Q: What does PBEsol+D3 give for MgCdZnO3 in P3m1, no. 156 (at 5 GPa)?
A: The computed lowest direct bandgap is 0.563 eV.